First-principles data

Q: What does RPBE ΔSCF on r2SCAN+rVV10 geometries give for a Cl atom (in ClSi; bonded to Si) of reacted SiCl2 (split into ClSi (on Ni and Si) and Cl (on Si)) on bare Pnma-NiSi(010) (shortest cell edge along b) (coverage 0.89 per nm²) (remark: its lab check passed, but had no case like this; the thin slab distorts; the surface is metastable, as it has a lower form; other products may be lower)?
A: The Fermi-referenced Cl 2p3/2 XPS binding energy calibrated to a single measured peak is 198.56 eV.